DFT results

tellurium trioxide(001) surface (Pnna, #52), top layer half a plane of O, then Te | r2SCAN | surface energy: 1.05 J/m²
chalcostibite copper antimony disulfide(001) surface, top layer CuS, then S | r2SCAN+rVV10 | surface energy: 0.41 J/m²
calcium tungstate(11-1) surface (P2/c, #13), top layer O, then O and O | r2SCAN | surface energy: 0.59 J/m²
Sc4S3(110) surface (Cmmm, #65), top layer half a plane of S, then 2 Sc | r2SCAN | surface energy: 1.36 J/m²
wurtzite-stannite Cu2CdSiS4(120) surface, top layer CuS, then CdS and S | r2SCAN | surface energy: 0.31 J/m²
Sc6S5(10-1) surface (C2/m, #12), top layer Sc6S5, then Sc6S5 | r2SCAN | surface energy: 0.70 J/m²
BiMgO(AsO4) (P-1, #2), (010) surface plane, top layer O, then As | r2SCAN | surface energy: 0.83 J/m²
SmTl3(111) surface (Pm-3m, #221), top layer SmTl3, then SmTl3 | r2SCAN | surface energy: 0.60 J/m²
Lu2Ni3B6(221) surface (Cmmm, #65), top layer 2 B, then B | r2SCAN | surface energy: 2.06 J/m²
Ba2ZnS3(101) surface (Pnma, #62), top layer half a plane of Zn, then 2 S | r2SCAN+rVV10 | surface energy: 0.75 J/m²
La3TiSb5(10-10) surface (P63/mcm, #193), top layer La, then Sb | r2SCAN+rVV10 | surface energy: 0.76 J/m²
Ca3Co2O6(11-1) surface (C2/c, #15), top layer 2 Ca, then 2 O | r2SCAN+U | surface energy: 1.15 J/m²
SrAuIn (Pnma), (001) surface, ending in Sr over Au | r2SCAN | surface energy: 0.82 J/m²
Ti4GeSi7(110) surface (P-1, #2), top layer Ge (out of TiGe), then Ti (out of TiGe) and Si | r2SCAN | surface energy: 1.70 J/m²
C40 vanadium disilicide(10-11) surface, top layer half a plane of Si, then Si | r2SCAN | surface energy: 2.14 J/m²
SrPd2Ge2(103) surface (I4/mmm, #139), top layer Pd, then Ge | r2SCAN | surface energy: 0.80 J/m²
Hf3Ge(001) surface (P42/n, #86), top layer Ge (out of HfGe), then Hf (out of HfGe), Hf, 2 Hf, Hf and HfGe | r2SCAN | surface energy: 1.97 J/m²
LaOs2Si2(101) surface (I4/mmm, #139), top layer Si, then Os | r2SCAN | surface energy: 2.25 J/m²
zinc-blende CdTe (F-43m), (100) surface, ending in half a plane of Cd over Te | r2SCAN+rVV10 | surface energy: 0.44 J/m²
ZrCr5P3(10-1) surface (P21/m, #11), top layer Zr, then 2 Cr | r2SCAN | surface energy: 1.73 J/m²
C12H10Dy2O16(100) surface (P-1, #2), top layer H, then H, HO (out of DyCHO3), O (out of HO), H (out of HO), O, DyCO2 (out of DyCHO3), H and 2 C | r2SCAN+rVV10 | surface energy: 0.46 J/m²
Ba10(PO4)6S (P-3), (01-11) surface, ending in O over Ba, O, O, PO, Ba, O, Ba, O, P and BaO3 | r2SCAN | surface energy: 0.63 J/m²
Sc2Te3 (C2/m), (131) surface, ending in Sc2Te3 over Sc2Te3 | r2SCAN+rVV10 | surface energy: 0.51 J/m²
Ca3HfZr2N6 (C2/m), (100) surface, ending in N over CaZr, N, N and CaHf | r2SCAN | surface energy: 1.06 J/m²